## wurtzite-type AlN with magnesium substituted on 8.33% and tantalum on 4.17% of the cation sites, unstressed single-domain crystal, disorder represented by a single Al$_{42}$Mg$_{4}$Ta$_{2}$N$_{48}$ quasirandom cell
r2SCAN meta-GGA results
remark: not checked against measurements
stiffness matrix element C11: 370 GPa
stiffness matrix element C12: 134 GPa
stiffness matrix element C13: 110 GPa
stiffness matrix element C33: 327 GPa
stiffness matrix element C44: 113 GPa

## polar orthorhombic HfO$_{2}$ containing Sn on 3.12% of cation sites and uncompensated V_O on 1.56% of O sites, fully relaxed, one Hf$_{31}$SnO$_{63}$ special quasirandom structure (SQS), single-domain, x_1 along the long axis and x_3 along P, with P referenced to fluorite
DFT (PBEsol) results
remark: not checked against measurements
stiffness matrix element C11: 371 GPa
stiffness matrix element C22: 373 GPa
stiffness matrix element C33: 371 GPa
stiffness matrix element C23: 122 GPa
stiffness matrix element C13: 108 GPa
stiffness matrix element C12: 139 GPa

## wurtzite BeO doped with 8.33% Mg on the cation sites, unstressed single-domain crystal, disorder represented by a single Be$_{44}$Mg$_{4}$O$_{48}$ quasirandom cell
DFT-LDA results
remark: not checked against measurements
stiffness matrix element C11: 412 GPa
stiffness matrix element C12: 138 GPa
stiffness matrix element C13: 112 GPa
stiffness matrix element C33: 420 GPa
stiffness matrix element C44: 129 GPa

## wurtzite AlN with In on 33.3% of the cation sites, (0001) film at +3% biaxial strain, one quasi-random Al32In16N48 cell, single domain
DFT (PBEsol) results
remark: not checked against measurements
stiffness matrix element C11: 268 GPa
stiffness matrix element C12: 90 GPa
stiffness matrix element C13: 95 GPa
stiffness matrix element C33: 248 GPa
stiffness matrix element C44: 89 GPa

## wurtzite-type ZnO with sodium substituted on 4.17% and gallium on 4.17% of the cation sites, unstressed single-domain crystal, disorder represented by a single Zn$_{44}$Na$_{2}$Ga$_{2}$O$_{48}$ quasirandom cell
r2SCAN+rVV10 results
remark: not checked against measurements
stiffness matrix element C11: 204 GPa
stiffness matrix element C12: 128 GPa
stiffness matrix element C13: 113 GPa
stiffness matrix element C33: 211 GPa
stiffness matrix element C44: 36 GPa

## wurtzite-type GaN with zinc substituted on 4.17% and titanium on 4.17% of the cation sites, unstressed single-domain crystal, disorder represented by a single Ga$_{44}$Zn$_{2}$Ti$_{2}$N$_{48}$ quasirandom cell
HSE06 hybrid DFT results
remark: not checked against measurements
stiffness matrix element C11: 354 GPa
stiffness matrix element C12: 134 GPa
stiffness matrix element C13: 101 GPa
stiffness matrix element C33: 381 GPa
stiffness matrix element C44: 96 GPa

## Pca2₁ ZrO$_{2}$ with Sc on 12.5% and Ta on 12.5% of the cation sites, fully relaxed, one Zr$_{24}$Sc$_{4}$Ta$_{4}$O$_{64}$ special quasirandom structure (SQS), single-domain, x_1 along the long axis and x_3 along P, with P referenced to fluorite
HSE06 hybrid DFT results
remark: not checked against measurements
stiffness matrix element C11: 316 GPa
stiffness matrix element C22: 393 GPa
stiffness matrix element C33: 387 GPa
stiffness matrix element C23: 124 GPa
stiffness matrix element C13: 83 GPa
stiffness matrix element C12: 118 GPa

## Pca21 Y:ZrO$_{2}$ (6.25% Y on the cation sublattice, 1.56% compensating V_O on the O sublattice, dopants filling adjacent (001) cation planes in sequence), cell and ions relaxed to zero stress, Zr$_{30}$Y$_{2}$O$_{63}$ cell, single-domain state, 1 along the long axis, 3 along P measured from the fluorite phase
r2SCAN meta-GGA results
remark: not checked against measurements
stiffness matrix element C11: 325 GPa
stiffness matrix element C22: 394 GPa
stiffness matrix element C33: 395 GPa
stiffness matrix element C23: 134 GPa
stiffness matrix element C13: 101 GPa
stiffness matrix element C12: 132 GPa

## barium-doped HfO$_{2}$ in the polar Pca2_1 phase, Ba on 3.12% of cation sites with compensating V_O on 1.56% of O sites, Hf$_{31}$BaO$_{63}$ SQS (one configuration), (001) film, in-plane strain 0% biaxial, single domain, long axis labelled 1, polarization axis labelled 3 with its sense taken from the fluorite parent
DFT (PBEsol) results
remark: not checked against measurements
stiffness matrix element C11: 369 GPa
stiffness matrix element C22: 362 GPa
stiffness matrix element C33: 365 GPa
stiffness matrix element C23: 120 GPa
stiffness matrix element C13: 111 GPa
stiffness matrix element C12: 140 GPa

## wurtzite-type Al$_{0.67}$Sc$_{0.33}$N with zinc substituted on 4.17% and silicon on 4.17% of the cation sites, unstressed single-domain crystal, disorder represented by a single Al$_{28}$Sc$_{16}$Si$_{2}$Zn$_{2}$N$_{48}$ quasirandom cell
HSE06 hybrid DFT results
remark: not checked against measurements
stiffness matrix element C11: 308 GPa
stiffness matrix element C12: 146 GPa
stiffness matrix element C13: 133 GPa
stiffness matrix element C33: 209 GPa
stiffness matrix element C44: 99 GPa

## gadolinium-doped ZrO$_{2}$ in the polar Pca2_1 phase, Gd on 6.25% of cation sites with compensating V_O on 1.56% of O sites, Zr$_{30}$Gd$_{2}$O$_{63}$ SQS (one configuration), (111) film, in-plane strain -2% biaxial, single domain, long axis labelled 1, polarization axis labelled 3 with its sense taken from the fluorite parent
r2SCAN meta-GGA results
remark: not checked against measurements; the polar phase is strongly distorted
stiffness matrix element C11: 347 GPa
stiffness matrix element C22: 424 GPa
stiffness matrix element C33: 414 GPa
stiffness matrix element C23: 143 GPa
stiffness matrix element C13: 116 GPa
stiffness matrix element C12: 135 GPa

## gadolinium-doped ZrO$_{2}$ in the polar Pca2_1 phase, Gd on 12.5% of cation sites with compensating V_O on 3.12% of O sites, Zr$_{28}$Gd$_{4}$O$_{62}$ SQS (one configuration), (001) film, in-plane strain 0% biaxial, single domain, long axis labelled 1, polarization axis labelled 3 with its sense taken from the fluorite parent
r2SCAN+rVV10 results
remark: not checked against measurements; a more distorted form of the stress-free polar phase is lower
stiffness matrix element C11: 333 GPa
stiffness matrix element C22: 360 GPa
stiffness matrix element C33: 373 GPa
stiffness matrix element C23: 134 GPa
stiffness matrix element C13: 121 GPa
stiffness matrix element C12: 142 GPa